DFT results

* Sn/1T-HfSe2 monolayer with one upper-face Se monovacancy (one Sn atom, no substrate), where it lands from above, in a periodic sheet of 47 atoms: r2SCAN+rVV10 (remark: the spin state depends on the k-mesh) HOMO energy relative to the vacuum level on the atom's side -4.93 eV, absolute LUMO level on the vacuum scale, atom side -4.83 eV
* one Bi atom on free-standing pristine monolayer InSe, where it lands, in a periodic sheet of 64 atoms: r2SCAN+rVV10 HOMO energy relative to the vacuum level on the atom's side -5.28 eV, absolute LUMO level on the vacuum scale, atom side -4.16 eV
* single Fe atom on defective monolayer h-BN (free-standing, single N vacancy), where it lands from above, in a periodic sheet of 71 atoms: r2SCAN+rVV10 HOMO energy relative to the vacuum level on the atom's side -3.84 eV, absolute LUMO level on the vacuum scale, atom side -2.54 eV
* single Ga atom on a pristine 2D InSe sheet, one monolayer thick and freestanding, where it lands, in a periodic sheet of 64 atoms: HSE06+rVV10 on r2SCAN+rVV10 geometries (remark: the spin state depends on the k-mesh) HOMO energy relative to the vacuum level on the atom's side -3.94 eV, absolute LUMO level on the vacuum scale, atom side -3.80 eV
* one Mo atom on free-standing monolayer 1H-WS2 with two neighbouring empty S columns, where it lands, in a periodic sheet of 77 atoms: HSE06+rVV10 on r2SCAN+rVV10 geometries HOMO energy relative to the vacuum level on the atom's side -5.48 eV, absolute LUMO level on the vacuum scale, atom side -4.40 eV
* one Au atom on a free-standing 1H-MoSe2 sheet with a MoSe3 vacancy complex cut from the top side, three Se neighbours of the missing Mo being absent, where it lands from above, in a periodic sheet of 77 atoms: HSE06+rVV10 on r2SCAN+rVV10 geometries HOMO energy relative to the vacuum level on the atom's side -5.58 eV, absolute LUMO level on the vacuum scale, atom side -4.66 eV
* one Zr adatom on a free-standing one-layer h-BN sheet with a single B vacancy whose 3 rim atoms are O in place of the host atoms, where it lands, in a periodic sheet of 71 atoms: r2SCAN+rVV10 HOMO energy relative to the vacuum level on the atom's side -2.75 eV, absolute LUMO level on the vacuum scale, atom side -1.91 eV
* Ni/1T-SnS2 monolayer with one upper-face S monovacancy (one Ni atom, no substrate), where it lands from above, in a periodic sheet of 47 atoms: HSE06+rVV10 on r2SCAN+rVV10 geometries HOMO energy relative to the vacuum level on the atom's side -6.43 eV, absolute LUMO level on the vacuum scale, atom side -4.92 eV
* one Cu adatom on free-standing monolayer 1H-MoS2 with two S vacancies, one per face at the closest possible separation, under 2% biaxial tensile strain, where it lands, in a periodic sheet of 79 atoms: r2SCAN+rVV10 HOMO energy relative to the vacuum level on the atom's side -5.32 eV, absolute LUMO level on the vacuum scale, atom side -4.83 eV
* one K atom on a free-standing 1H-WS2 sheet with a WS3 vacancy complex cut from the top side, three S neighbours of the missing W being absent, where it lands from above, in a periodic sheet of 77 atoms: HSE06+rVV10 on r2SCAN+rVV10 geometries HOMO energy relative to the vacuum level on the atom's side -4.81 eV, absolute LUMO level on the vacuum scale, atom side -4.07 eV
* one Pb atom on free-standing monolayer h-BN with a six-atom hole (one ring) whose 6 rim atoms each carry one H, where it lands, in a periodic sheet of 72 atoms: HSE06+rVV10 on r2SCAN+rVV10 geometries HOMO energy relative to the vacuum level on the atom's side -4.08 eV, absolute LUMO level on the vacuum scale, atom side -2.19 eV
* single Ni atom on bicrystalline freestanding monolayer h-BN, 21.8° tilt boundary, 5-7 ring structure with B-B bonds, where it lands from above, in a periodic sheet of 96 atoms: HSE06+rVV10 on r2SCAN+rVV10 geometries (remark: the cell has a second, opposite boundary) HOMO energy relative to the vacuum level on the atom's side -4.92 eV, absolute LUMO level on the vacuum scale, atom side -2.26 eV
* one Cu atom on free-standing monolayer 1H-WS2 with a vacancy of one W and all its six S neighbours, where it lands, in a periodic sheet of 74 atoms: HSE06+rVV10 on r2SCAN+rVV10 geometries HOMO energy relative to the vacuum level on the atom's side -5.96 eV, absolute LUMO level on the vacuum scale, atom side -5.38 eV
* one Na atom on free-standing monolayer 1H-MoSe2 with two neighbouring empty Se columns, where it lands, in a periodic sheet of 77 atoms: r2SCAN+rVV10 HOMO energy relative to the vacuum level on the atom's side -4.99 eV, absolute LUMO level on the vacuum scale, atom side -4.85 eV
* one gold atom on an unsupported, defect-free hexagonal bilayer of SiO2, where it lands, in a periodic sheet of 84 atoms: r2SCAN+rVV10 HOMO energy relative to the vacuum level on the atom's side -5.92 eV, absolute LUMO level on the vacuum scale, atom side -4.70 eV
* Y adatom on free-standing 1H-MoS2 monolayer with a Mo monovacancy, where it lands, in a periodic sheet of 80 atoms: r2SCAN+rVV10 HOMO energy relative to the vacuum level on the atom's side -4.66 eV, absolute LUMO level on the vacuum scale, atom side -4.29 eV